Simulation summary

Within DFT (r2SCAN), hcp-Ru STGB (10-11)[1-210] with Nb solute (one solute atom per 0.66 nm²) (remark: this method missed its lab check) is found to have a solute binding energy at the most stable site relative to a substitutional site in bulk Ru, negative if bound of -0.41 eV. interfacial Al in the Ru(0001)/N-TiN(111) coincidence interface (N-terminated TiN) (one solute atom per 1.01 nm², matched at 16:13 surface cells, rotated by 13.9°, TiN strained by 0.3% and 0.3%) was studied in RPBE (remark: not checked against measurements; an idealized interface, with no sites tried inside the TiN), where its solute binding energy at the most stable site relative to a substitutional site in bulk Ru, negative if bound equals -0.83 eV. chlorine at the coincidence interface joining Ru(0001) to β-Si3N4(0001) (substituting for Ru on the interface plane, one solute atom per 1.58 nm², matched at 25:3 surface cells, rotated by 30°, Si3N4 strained by 2.6% and 2.6%) was studied in DFT (r2SCAN) (remark: not checked against measurements; an idealized interface, with no sites tried inside the Si3N4; the solute relaxes over 1 Å off that site), where its energy of the segregated solute minus that of the solute on a substitutional site in bulk Ru equals -2.94 eV.